Computed values

the reaction Rh(acac)(cod)* → Rh(CH3C(O)CHC(CH2)O)(cod)* + H* on Rh(111) precovered with 11.4 Al per nm² (1.57 nm² cell, acac: acetylacetonate, cod: 1,5-cyclooctadiene) was studied in harmonic transition-state theory on RPBE//rev-vdW-DF2 (remark: the layer has a lower arrangement that the search missed; the surface itself rearranges; the search may have missed a lower arrangement of the layer; may be too fast, as any rise to the separated fragments isn't counted), where its log10 γ at 300 °C, γ = reaction probability per gas-surface collision equals -1.7.
the dissociation of adsorbed (CH3)2NNH2 into adsorbed CH3N(CH2)NH2 and H on I-precovered Mo(110) (5.3 I atoms per nm²) (lateral cell area: 1.12 nm²) was studied in harmonic transition-state theory on RPBE//rev-vdW-DF2 (remark: the barrier may be too high, as the path starts above the reactants' lowest state; any barrier to entering the layer is left out; may be too fast, as any rise to the separated fragments isn't counted), where its log10 of the reactive sticking probability at 300 °C, assuming no blocking by the layer equals -19.5.
Within harmonic transition-state theory on RPBE//rev-vdW-DF2, Ir(CH2CHCH2)(CO)3* → Ir(CH2CCH2)(CO)3* + H* on Ir(211) precovered with 7.7 NH/nm² (lateral cell area: 1.82 nm²) (remark: the barrier may be far too high, as the path may not begin at the reactant's lowest pose; may be too fast, as any rise to the separated fragments isn't counted) is found to have a log10 of the reactive sticking probability at 300 °C, assuming no blocking by the layer of -9.1.
Within harmonic transition-state theory on rev-vdW-DF2, the reaction CH3OH* → CH2OH* + H* on Ru(0001) precovered with 1.3 hfac per nm² (1.59 nm² cell, hfac: hexafluoroacetylacetonate) (remark: this method missed its lab check on clean surfaces' barriers; any barrier to entering the layer is left out) is found to have a log10 of the reactive sticking probability at 300 °C, assuming no blocking by the layer of -0.4.